Computed values

Calculations on PdAuSnSb in P3m1, no. 156 with DFT-PBEsol (remark: without LO-TO splitting) yield a top optical phonon of 188 cm⁻¹.